LO phonon: theory against experiment

rock-salt AgBr. Calculations give 124 cm⁻¹ with PBE0, 125 cm⁻¹ with DFT (PBEsol), 122 cm⁻¹ with HSE06 hybrid DFT, 132 cm⁻¹ with DFT-LDA and 115 cm⁻¹ with DFT (PBE). In the lab it is 17 meV, or 137 cm⁻¹.

α-Sn (Fd-3m). Calculations give 193 cm⁻¹ with PBE0, 185 cm⁻¹ with DFT-LDA, 192 cm⁻¹ with r²SCAN+D3, 194 cm⁻¹ with HSE06 hybrid DFT and 180 cm⁻¹ with DFT (PBEsol). Experiment gives 6 THz, or 200 cm⁻¹ (α (diamond type)) and 197 cm⁻¹ (α, 300 K).

zinc-blende GaP (F-43m). Calculations give 389 cm⁻¹ with DFT (PBEsol), 395 cm⁻¹ with DFT-LDA, 397 cm⁻¹ with r2SCAN meta-GGA, 402 cm⁻¹ with HSE06 hybrid DFT and 379 cm⁻¹ with DFT (PBE). Measurements give 402 cm⁻¹ (zincblende, single crystal, 20 K, Raman scattering) and 401.9 cm⁻¹ (zincblende, 300 K, infrared reflection or Raman).

zinc-blende AlP (F-43m). Calculations give 505 cm⁻¹ with HSE06 hybrid DFT, 482 cm⁻¹ with DFT (PBE), 488 cm⁻¹ with DFT (PBEsol), 507 cm⁻¹ with PBE0 and 500 cm⁻¹ with r2SCAN meta-GGA. Experiment gives 61.9 meV, or 499 cm⁻¹ and 62.1 meV, or 501 cm⁻¹ (zincblende).